- BaTeBr [Immm]: r2SCAN (remark: doubtful) electron effective mass m* 0.23 m₀
- CaCd₃Zn [I4mm]: HSE06 theoretical energy band gap 0.00 eV
- Ag3UO4 [I4/mmm]: PBEsol volumetric mass density 9.026 g/cc, mean NN distance 2.203 Å, unit cell dimension a 4.557 Å, c-axis lattice parameter 11.09 Å, ⟨d⟩ from the Ag site to its 6 NNs 2.551 Å
- RhAg₄ [I4/m], -2.4% uniaxial strain along [001]: BLYP mean density of states in a window of roughly ±0.2 eV centred on E_F 0.499 states/eV per atom, E_strain 1.151 meV atom⁻¹, σ (uniaxial, tension positive) -0.820 GPa
- GaVO₄ [I4̄]: PBEsol volume per atom 20.4 Å³/atom
- HfSn₂Te₆ [P3̄m1]: rev-vdW-DF2 theoretical energy band gap 0.00 eV
- Co₂IrZn [P4/mmm]: WC theoretical energy band gap 0.00 eV
- In₄Te₃N [Pm3̄m]: HSE06 theoretical energy band gap 0.00 eV
- TiNb₂Si₂ [P4/mbm]: PBEsol C33 323.1 GPa, C44 150.1 GPa, Hill-averaged Poisson ratio 0.222, longitudinal wave velocity of the polycrystalline aggregate 7.655 km s⁻¹, shear sound speed (polycrystalline) 4.575 km s⁻¹, Debye characteristic temperature from elastic data 607.5 K
- ScNaSe₂ [R3m]: PET-OMAD-S (machine-learned potential) E_f -1.49 eV atom⁻¹
- AlB₃P₂As₂ [Cmm2]: r2SCAN electron effective mass m* 0.47 m₀
- GeSi₁₀C [P3m1], +1.5% biaxial strain in the (11-20) plane, other dimensions held: GFN1-xTB (tight binding) (remark: without LO-TO splitting) highest phonon wavenumber at q = 0 (without LO–TO splitting) 634 cm^-1